At the r2SCAN level, a Ni_Pd center (site 1 of 2) in tetragonal La8PtPd5 in I-4 (1 of 10 replaced) shows a D(E) averaged from about 0.4 eV below to about 0.4 eV above E_F of 0.951 states/eV per atom.

According to r2SCAN, a (101) film of PtGaSi (about 10 Å thick (on the ordered crystal's own axes), with Sn for the outermost Ga) has a theoretical bandgap of 0.00 eV.

At the HSE06 level, monoclinic SnPb5O8 in P2/m shows a theoretical bandgap of 1.75 eV.

According to r2SCAN, orthorhombic LaCoAl in Pbcm has a length of lattice vector a of 5.660 Å, a b-axis length of 7.723 Å and a c of 5.428 Å.

According to PBEsol, monoclinic ZrSnO4 in C2/c has a mean atomic volume of 11.4 Å³/atom.

At the PBEsol level, rhombohedral Sr2CuSi (11-20) in R3m (6.2 Å slab) shows a D(E) averaged from about 0.2 eV below to about 0.2 eV above E_F of 0.581 states/eV per atom.

At the r2SCAN level, a neutral Ba vacancy in Ba4SrCa3 in P4/mmm (32-atom cell) shows a D(E) averaged from about 0.4 eV below to about 0.4 eV above E_F of 1.554 states/eV per atom.

At the HISS level, the (11-20) surface of CaSnTeO6 in P312 (5.3 Å film) shows an E_vac − E_CBM of 4.58 eV.

According to SevenNet-l3i5 (machine-learned potential), tetragonal TiCu2Ge in P4/mmm has a bulk modulus K of 126 GPa.

According to r2SCAN, a neutral Mn-on-Fe antisite in Mn2FeAl in F-43m (32-atom cell) has a D(E) averaged from about 0.4 eV below to about 0.4 eV above E_F of 0.806 states/eV per atom and a spin polarization ratio near the Fermi energy of -50.10 %.

According to HSE06, tetragonal Sr2Ti2AsSbOF2 (1 0 0) in I4mm (6.1 Å slab) has a D(E) averaged from about 0.2 eV below to about 0.2 eV above E_F of 0.206 states/eV per atom.

According to PBEsol, monoclinic K2SrZn2Se2S2 in Cm has a formation energy per atom of -1.21 eV/atom.